PBE+D3(BJ) run on trigonal TaTi3Se8 in P-3m1, No. 164, ε_biax = +3.6% in the (0001) plane, all other strains zero finished: calculated band gap = 0.00 eV